First-principles data

Cu3NiO6 [Cmmm] | r2SCAN+U | magnetisation: 0.25 T | spin polarisation at Fermi level: 28 %
CoCuNi₂ [R3̄m, no. 166] | DFT (r2SCAN) | magnetisation: 0.86 T | spin polarisation at Fermi level: -65 %
P₃PtTe₄Y₈ [R3̄m, no. 166] | r2SCAN+rVV10 | magnetisation: 0.033 T | spin polarisation at Fermi level: -2 %
Ba₂NpS₆V [C2/m, no. 12] | DFT (r2SCAN) | magnetisation: 0.19 T | spin polarisation at Fermi level: 100 %
Sc₂SnY [P4/mmm, no. 123] | DFT (r2SCAN) | magnetisation: 0.30 T | spin polarisation at Fermi level: 50 %
ClCs₂O₂ [C2/m, no. 12] | r2SCAN+rVV10 | magnetisation: 0.089 T
Al₂Co₂IrMn₂Pd [P4̄m2, no. 115] | DFT (r2SCAN) | magnetisation: 1.04 T | spin polarisation at Fermi level: 42 %
CrFe2Rh [Pmm2] | DFT (r2SCAN) | magnetisation: 0.69 T | spin polarisation at Fermi level: -57 %
FeIrNi₂ [Pmmn, no. 59] | DFT (r2SCAN) | magnetisation: 1.31 T | spin polarisation at Fermi level: 15 %
NbSn₂Ti₅ [I4/mmm, no. 139] | DFT (r2SCAN) | magnetisation: 0.19 T | spin polarisation at Fermi level: -30 %
LiMn₂O₆Ti [P1, no. 1] | r2SCAN+U | magnetisation: 0.83 T
I₆Na₂PuRb [R3, no. 146] | r2SCAN+rVV10 | magnetisation: 0.14 T